DFT results

DFT-LDA gives Al substituting for Ga (next to 4 Sb) in In2Ga2AsSb3 (P1) (1 in 8) a calculated energy of the lowest unoccupied state relative to the highest occupied state of 0.000 eV.

GGA-PBE predicts that the (110) surface of HoS (Fm-3m) (3.9 Å film) has a net magnetic moment μ of 1.64 μB per atom.

revPBE+D3(BJ) predicts that a (111)-oriented surface of L12 Mg$_3$Sn (thickness t = 12.8 Å) has a work function φ of 3.82 eV.

GGA-PBE predicts that selenium on the iodine site (Se$_{I}$) (site 1 of 3) in orthorhombic CsGeBrI$_2$ (Pmm2) (25% Se-doped) (remark: doubtful) has a net magnetic moment of the simulation cell (spin only) of 0.199 μ_B and a maximum atom-resolved spin moment of 0.083 μ_B.